[r2SCAN+U] Fe3B7O13Cl (space group R3c), at 300 K: cubic forces at classical thermal displacements percent of harmonic = 10, four phonon percent of heat carrying phonons scattering = 5, tunnelling percent of conductivity = 6
[r²SCAN] cubic ScNi4Au (space group F-43m): mean on site force constant (Sc) = 115 N/m, mean on site force constant (Ni) = 146 N/m, mean on site force constant (Au) = 99 N/m
[r2SCAN+rVV10] hexagonal LiAl2(OH)6Cl: rms displacement at 298 K (H, c) = 0.136 Å, rms displacement at 298 K (H, perpendicular to c) = 0.180 Å, rms displacement at 298 K (Cl, c) = 0.114 Å, rms displacement at 298 K (Cl, perpendicular to c) = 0.173 Å
[r2SCAN+U] cubic ZnMnFe4O8 (space group F-43m): volume = 10.9 Å³ per atom
[r²SCAN] orthorhombic BiMnS2Cl (space group Pnma), at 300 K: cubic forces at classical thermal displacements percent of harmonic = 18, four phonon percent of heat carrying phonons scattering = 9, tunnelling percent of conductivity = 16
[HSE06 with spin–orbit coupling] tetragonal AgAuGa2Te4 (space group I-4), hole transport: highest power factor over relaxation time (300 K) = 4.1 ×10¹⁰ W/(m K² s), highest power factor over relaxation time (600 K) = 15 ×10¹⁰ W/(m K² s), highest power factor over relaxation time (900 K) = 30 ×10¹⁰ W/(m K² s)
[HSE06 with spin–orbit coupling] Ag2HgGeTe3Se (space group Cm), holes: Seebeck coefficient at 900 K (doping 1e+18 per cm³) = -81 μV/K, Seebeck coefficient at 900 K (doping 1e+19 per cm³) = 306 μV/K, Seebeck coefficient at 900 K (doping 1e+20 per cm³) = 222 μV/K, Seebeck coefficient at 900 K (doping 1e+21 per cm³) = 110 μV/K
[r²SCAN] NbNi3 (space group Pmmn), at 300 K (remark: metallic, and in good metals electrons carry most of the heat; the lattice part leaves out scattering by electrons, so may be too high): electronic thermal conductivity by Wiedemann Franz at 300 K = 30 W/(m K), lattice thermal conductivity (a) = 14 W/(m K), lattice thermal conductivity (b) = 16 W/(m K), lattice thermal conductivity (c) = 13 W/(m K)
[r2SCAN with spin–orbit coupling] monoclinic BaBOF3 (space group P21/c), conduction electrons: Seebeck coefficient at 300 K (doping 1e+18 per cm³) = -414 μV/K, Seebeck coefficient at 300 K (doping 1e+19 per cm³) = -223 μV/K, Seebeck coefficient at 300 K (doping 1e+20 per cm³) = -79 μV/K, Seebeck coefficient at 300 K (doping 1e+21 per cm³) = -51 μV/K
[r2SCAN with spin–orbit coupling] monoclinic HfTiO4 (space group P2/c), conduction electrons: highest power factor over relaxation time (300 K) = 16 ×10¹⁰ W/(m K² s), highest power factor over relaxation time (600 K) = 26 ×10¹⁰ W/(m K² s), highest power factor over relaxation time (900 K) = 28 ×10¹⁰ W/(m K² s)
[r2SCAN+rVV10] orthorhombic Ba2MnTeSe2 (space group Pnma): rms displacement along one axis at 298 K (Ba) = 0.108 Å, rms displacement along one axis at 298 K (Mn) = 0.109 Å, rms displacement along one axis at 298 K (Te) = 0.107 Å, rms displacement along one axis at 298 K (Se) = 0.109 Å
[r²SCAN] Zn2P2S7 (space group C2): largest shear thickness coupling k2 = 1.1 %, largest clamped film e31f = 0.16 C/m², largest harvesting figure = 0.38 GPa
[r²SCAN] triclinic ZnInF4 (space group P1) (remark: without LO-TO splitting): top optical phonon = 501 cm⁻¹
[r2SCAN+rVV10] δ-GeS2 (space group I41/acd), at 300 K: frequency below which heat is carried in 100 nm grains (50%) = 39 cm-1, frequency below which heat is carried in 100 nm grains (90%) = 127 cm-1
[r2SCAN and r2SCAN+rVV10] HgO (space group P3221) (remark: signs depend on the cell's orientation): electrons' part of the Pockels coefficient (r11) = 1.91 pm/V, electrons' part of the Pockels coefficient (r41) = 0.00 pm/V
[r2SCAN+rVV10 and r2SCAN] trigonal Pd3P2Se6S2 (space group P-3m1): strongest infrared line = 696 cm-1, strongest infrared line's intensity = 2208 km/mol, total infrared intensity = 2617 km/mol, highest polar longitudinal frequency = 729 cm-1